compound & system & functional & remark & isotropic component of the tin-119 hyperfine tensor [MHz] & anisotropic part (A∥ − a)/2 of the ¹¹⁹Sn hyperfine interaction [MHz] \\
\hline
rutile stannic oxide & sulfur substitutional on oxygen (S$_{\mathrm{O}}$), charge +1, spin 1/2, about C2v symmetry, nucleus: Sn with 5 O at 1.91 to 2.08 Å and 1 S at 2.36 Å, 2.36 Å from the atom with the most spin & PBEsol on HSE06 geometries & this charge is never the stable one; the isotropic part lacks core polarization & 106 & 2.15 \\
baddeleyite-type hafnia & pair made of a tin substitutional on hafnium and a lutetium substitutional on hafnium (Sn$_{\mathrm{Hf}}$–Lu$_{\mathrm{Hf}}$), charge 0, spin 1/2, about C1 symmetry, nucleus: Sn with 6 O at 2.00 to 2.13 Å, part of the defect, 2.68 Å from the atom with the most spin & PBEsol on HSE06 geometries & the isotropic part lacks core polarization & 85.0 & 3.32 \\